hybrid DFT (HSE06) run on GdMgAlSiN4 [I-4] finished: calculated band gap = 4.60 eV
DFT (r2SCAN) run on Nd2Ni2S [R-3m] (remark: 4f moments left out; the magnetic order is undecided) finished: largest atomic moment = 0.43 μB, magnetisation = 0.00 T, size of the spin polarisation at Fermi level = 0.00 %, lead of parallel spins over the best other order = -1 meV per magnetic atom
r2SCAN+rVV10 run on Ba4P2S [I-42d] finished: shear modulus = 22 GPa, Young's modulus = 55 GPa
hybrid DFT (HSE06) run on K15Ga7Al8O28(NH2)F3 [P1] finished: formation energy = -2.27 eV/atom
hybrid DFT (HSE06) run on NaAlThO4 [Pnma] finished: formation energy = -3.14 eV/atom
DFT (r2SCAN) run on GeSBrCl(001) surface [Pna21] finished: surface energy = 0.03 J/m2
DFT (r2SCAN) run on Sr2Sb2O7 (strontium pyroantimonate) [Fd-3m] finished: density = 5.93 g/cm³, energy above competing phases = 82 meV/atom, cohesive energy = 4.85 eV/atom, states at Fermi level = 0.11 per eV per atom
DFT (r2SCAN) run on MnHf2O5(023) surface [Cmcm] finished: surface energy = 1.08 J/m2